Task: estimate the RPBE result for the (111) surface of Mn (Fm-3m) (14.2 Å film) (remark: doubtful).
Answer: E_vac − EF 4.7 eV
As measured, Mn (I-43m) has a work function of 3.89 eV.

Q: What does LDA give for a sheet of WMo2SnTe8 (Pm) (1 layer) (remark: doubtful)?
A: The E_vac − EF is 4.8 eV.

Task: estimate the rev-vdW-DF2 result for the (100) surface plane of PtGe₄ (No. 125) (thickness t = 12.0 Å).
Answer: E_vac − EF 4.6 eV

Q: What does PBEsol give for the (112̄0) surface plane of In₂AlP₂Sb (No. 164) (thickness t = 3.8 Å)?
A: The E_vac − EF is 4.7 eV.

Q: What does PBE give for the (001) surface plane of ordered ZrGe₀.₅Si₁.₅ (No. 12) (thickness t = 7.4 Å)?
A: The E_vac − EF is 4.2 eV.

Task: estimate the PBE result for the (111) surface of Pt (Fm-3m) (6.8 Å film).
Answer: E_vac − EF 5.7 eV
Experiment gives it a work function of 5.7 eV (single crystal, (111) face, photoemission).

Q: What does PBE give for the (001) surface plane of NiAsSe (No. 198) (thickness t = 8.8 Å)?
A: The E_vac − EF is 4.8 eV.

Task: estimate the r2SCAN result for the (112̄0) surface plane of BAlAsSb (No. 160) (thickness t = 5.8 Å).
Answer: E_vac − EF 5.1 eV

Q: What does r2SCAN+SOC give for the (100) surface plane of ThGeTe (No. 139) (thickness t = 4.2 Å) (remark: doubtful: the cells may differ in a second way, such as a distortion that only some of them made, so their differences needn't come from the stated change)?
A: The E_vac − EF is 4.9 eV.

Q: What does LDA give for the (001) surface plane of PtCu₂ (No. 11) (thickness t = 12.8 Å)?
A: The E_vac − EF is 5.6 eV.

Task: estimate the r2SCAN result for the (101) surface of PtCuAl4 (P4/mmm) (10.1 Å film).
Answer: E_vac − EF 4.1 eV

Task: estimate the RPBE result for the (010) surface plane of ordered NiSi₀.₅Ge₀.₅ (No. 26) (thickness t = 5.8 Å).
Answer: E_vac − EF 4.2 eV